With GGA-PBEsol, we obtain for ordered Ge<sub>0.25</sub>Si<sub>0.75</sub>O<sub>2</sub> (space group No. 47) a cell parameter a of 2.744 Å, a b-axis length of 6.027 Å and a c lattice constant of 6.051 Å.
Calculations on a neutral Mg vacancy (site 2 of 2) in Mg2GaAl3O8 (space group P1) (28-atom cell) with GGA-PBEsol (remark: doubtful: it relaxed to a cell whose proportions differ from the given one's by over 8%) yield a cell spin magnetic moment of 2 Bohr magnetons and a largest local magnetic moment (spin contribution) of 0.399 Bohr magnetons.
Calculations on a vanadium atom occupying a hafnium lattice site in ordered Hf<sub>0.25</sub>Ti<sub>0.25</sub>Zr<sub>0.5</sub>O<sub>2</sub> (space group No. 121) (1/5 substitution) with GGA-PBEsol yield a ΔE<sub>sub</sub> of 5.00 eV.
With GGA-PBEsol, we obtain for a neutral sulfur monovacancy (5-fold site) in hexagonal CuS (36-site supercell) a density of states N(E) averaged over approximately E<sub>F</sub> ± 0.4 eV of 0.376 states/eV per atom.
With GGA-PBE, we obtain for the (110) surface of Pb3S2Se (space group I4/mmm) (6.1 Å film) a computed lowest direct band-gap energy E<sub>dir</sub> of 1.418 eV.
Calculations on neutral zinc on the tellurium site (site 5 of 6) in MgZn<sub>2</sub>Te<sub>3</sub> (space group No. 156) (36-site supercell) with GGA-PBEsol (remark: doubtful: the moment doesn't fit the electron count, so bands are partly filled on this k-mesh) yield a cell spin magnetic moment of 0.667 Bohr magnetons and a largest local magnetic moment (spin contribution) of 0.074 Bohr magnetons.
Calculations on ordered Ta<sub>0.5</sub>Nb<sub>0.5</sub>PtS<sub>0.5</sub>Se<sub>3.5</sub> (space group No. 6) with PBE+D3(BJ) (remark: doubtful: the cell and its end members may not have kept one structure) yield an energy of mixing ΔE<sub>mix</sub> (reference states: Ta<sub>2</sub>Pt<sub>2</sub>SSe<sub>7</sub> and Nb<sub>2</sub>Pt<sub>2</sub>SSe<sub>7</sub>, both in space group Pm) of 1.873 meV atom⁻¹.
Calculations on the (001) face of Fe (space group No. 225) (t<sub>film</sub> = 18.7 Å) with r2SCAN+rVV10 (remark: doubtful) yield a computed E<sub>g</sub> of 0.00 eV. Experiment gives bulk Fe (phase not stated) a band gap of 0 eV (a metal, no gap).
Calculations on the (010) face of ordered NiGe<sub>0.5</sub>Si<sub>0.5</sub> (space group No. 26) (t<sub>film</sub> = 5.6 Å) with LDA yield a work function of 4.50 eV.
With LDA, we obtain for a 2D form of CoSO (space group No. 156) (1L) a density of states N(E) averaged over approximately E<sub>F</sub> ± 0.2 eV of 0.998 states/eV per atom.
Calculations on a mercury atom occupying an antimony lattice site in ScGeSbTe<sub>4</sub> (space group No. 160) (1/4 substitution) with r²SCAN (remark: doubtful: it includes the strain energy of another functional's geometry) yield a ΔE<sub>sub</sub> of -0.19 eV.
With GGA-PBEsol, we obtain for an arsenic atom occupying a nitrogen lattice site in MoN (space group No. 194) (1/16 substitution) a density of states N(E) averaged over approximately E<sub>F</sub> ± 0.4 eV of 0.448 states/eV per atom.
With GGA-PBEsol, we obtain for the (11-20) face of Ga<sub>2</sub>AlPAs<sub>2</sub> (space group No. 156) (t<sub>film</sub> = 7.9 Å) a computed lowest direct band-gap energy E<sub>dir</sub> of 1.393 eV.
Calculations on a 2D form of ordered PbS<sub>0.25</sub>Se<sub>0.5</sub>Te<sub>0.25</sub> with r²SCAN (remark: doubtful) yield a CBM depth below vacuum of 3.12 eV.
Calculations on Cl substituting for Br in In2BrI (space group Amm2) (1 in 6) with revPBE (remark: doubtful: it relaxed to a cell whose proportions differ from the given one's by over 8%) yield a ΔE<sub>sub</sub> of -0.20 eV.
Calculations on a 2D form of BN (space group No. 187) (number of layers: 4) with rVV10 yield an average distance from each atom to its closest neighbor of 1.455 Å, a geometric thickness (center to center of the outermost atoms) of 9.981 Å and a mean interlayer distance of 3.326 Å.
Calculations on a (111)-oriented slab of Ag (ca. 7 Å thick, outermost silver exchanged for cobalt) with WC yield a computed E<sub>g</sub> of 0.00 eV.
With PET-OMat-S (machine-learned potential), we obtain for the (11-20) face of hexagonal FeTe (t<sub>film</sub> = 4.0 Å) a surface formation energy of 0.23 J/m2.
Calculations on a neutral selenium monovacancy in ordered MoSe<sub>0.5</sub>Te<sub>1.5</sub> (space group No. 156) (24-site supercell) with rev-vdW-DF2 yield a computed HOMO-LUMO gap of 0.000 eV.
Calculations on the (100) face of CaN<sub>2</sub> (space group No. 139) (t<sub>film</sub> = 5.3 Å) with r²SCAN yield a surface formation energy of 0.72 J/m2.
With GGA-PBE, we obtain for Li<sub>7</sub>AgAuN<sub>3</sub> (space group No. 160) an effective mass of electrons of 0.21 m₀.
With vdW-DF-cx, we obtain for the (11-20) face of PbCdSSe (space group No. 160) (t<sub>film</sub> = 8.2 Å) an ionisation energy of 4.84 eV.
With GGA-PBEsol, we obtain for ScZnAlO<sub>4</sub> (space group No. 160) (with -3% equibiaxial strain parallel to (0001) in the ordered crystal's frame) a computed largest E<sub>g</sub> near the Fermi energy of 3.168 eV and a computed HOMO-LUMO gap of 3.168 eV.
Calculations on Bi_{Te} (next to 3 Ta) in ScSe2TaTe2 (space group P3m1, No. 156) (x_Bi = 12.5%) with PBE+D3(BJ) yield a cell parameter a of 3.522 Å, a c lattice constant of 13.68 Å, a doped-site bond distance d<sub>avg</sub>, averaged over the 3 nearest neighbours of 3.083 Å and a change in cell volume per atom of -1.269 %.